Calculated properties

HSE06 hybrid DFT predicts that Ga3InPAs3 (space group P1, no. 1) has a formation energy per atom of -0.4 eV/atom.
optB86b-vdW predicts that HfLaAs2 (space group R-3m, no. 166) (remark: doubtful: it includes the strain energy of another functional's geometry) has a formation energy per atom of -1.3 eV/atom.
DFT (PBEsol) predicts that Rh2Ir (space group I41/amd, no. 141) has a formation energy per atom of 0.0 eV/atom.
r2SCAN+D3(BJ) predicts that Hf5SSe9 (space group Cm) has a formation energy per atom of -1.6 eV/atom.
vdW-DF3-opt1 gives an atomically thin sheet of TiHf3Se8 (space group R-3m, no. 166) (1 layer) (remark: doubtful: it includes the strain energy of another functional's geometry) a formation energy per atom of -1.2 eV/atom.
DFT (PBEsol) predicts that RhNiPt3 (space group Cm) has a formation energy per atom of 0.0 eV/atom.
vdW-DF2 predicts that Ta10W8CoRu (space group I4/mmm) (remark: doubtful: it includes the strain energy of another functional's geometry) has a formation energy per atom of -0.1 eV/atom.
rVV10 predicts that Hf2SeTe3 (space group Pm, no. 6) has a formation energy per atom of -0.9 eV/atom.
PET-OMat-S (machine-learned potential) gives CrV2C2 (space group Cmc21, no. 36) a formation energy per atom of -0.4 eV/atom.
Experiment gives NiSe (phase not stated) a formation enthalpy of -14.7 kcal/mol (precipitated). DFT-LDA predicts that nickel selenide (space group P63/m, no. 176) (remark: doubtful: it includes the strain energy of another functional's geometry) has a formation energy per atom of -0.3 eV/atom.
MACE-MPA-0 (machine-learned potential) predicts that Au2Ni2Y2La (space group P-1, no. 2) has a formation energy per atom of -0.6 eV/atom.
r2SCAN meta-GGA predicts that HgCd2Zn2MgTe6 (space group Cm, no. 8) has a formation energy per atom of -0.6 eV/atom.